First-principles data

* amorphous SiO2 with 4.1 OH per 100 Å² of surface, MoCl5 adsorbed on a full inhibitor layer of trimethoxy(phenyl)silane (bound by SiPh(OMe)3 + H* → SiC8H11O2* + CH4O; 2.1 per nm²), less one molecule per cell,, simulation cell cross-section 1.45 nm²: optB88-vdW//r2SCAN+rVV10 (remark: not checked against measurements; one patch of a glass that a learned potential made; the reference layer relaxed to a lower form; the slab has a lower form) molecular E_ads, negative for exothermic adsorption -1.34 eV